| Crystal | System | Functional | Remark | W 4f7/2 core-electron binding energy (CEBE) from E_F on a scale anchored to one measured line [eV] | W 4f7/2 chemical shift referenced to the substrate's own W 4f7/2 line [eV] |
|---|---|---|---|---|---|
| pristine W(110) | surface W atom (bonded to 10 W, and to F and Cl of the adsorbate; 0.1 Å above the adsorbate-free surface's top heavy atom) beside reacted ClF3 (split into Cl (on W) and 3 × F (on W)), coverage 0.88 per nm² | PBEsol ΔSCF on r2SCAN+rVV10 geometries | its lab check passed, but had no case like this; other products may be lower | 31.43 | 0.03 |